BaAlGeH (P3m1, No. 156); HSE06@PBE; computed E_gap: 1.14 eV
C₆HI₂N₃O₆ (C2, No. 5); rVV10; lowest q = 0 optical phonon frequency ν_opt (minus sign if imaginary): 42.99 cm-1
WC-type WN, [0001], [11̄00] shear strain component = +6.75%; CHGNet 0.3.0 (machine-learned potential); strain energy: 8.842 meV atom⁻¹; stress in shear: 3.070 GPa
Mg₆WO₈ (Fm3̄m, No. 225); r²SCAN; density of states N(E) averaged over approximately E_F ± 0.4 eV: 0.480 states/eV per atom; isotropic shear modulus μ (Hill approximation): 97.14 GPa; E_Hill: 238.4 GPa; single-crystal elastic constant C11: 247.5 GPa; single-crystal elastic constant C12: 94.70 GPa; single-crystal elastic constant C44: 114.1 GPa
BaNiGa₂ (Cmcm, No. 63); r²SCAN; volume: 21.9 Å³/atom
Fe5Co6In (Immm); r²SCAN; heat of formation: -0.15 eV atom⁻¹
Rb₂KAg₃Sb₂ (R3̄m, No. 166); GW (G0W0@r2SCAN); computed E_gap: 1.94 eV
paramontroseite VO₂, -1% uniaxial strain parallel to [001]; LDA; density of states N(E) averaged over approximately E_F ± 0.4 eV: 0.611 states/eV per atom; degree of spin polarisation around E_F: 64.64 %; highest spin magnetic moment among all atomic sites: 0.980 μ_B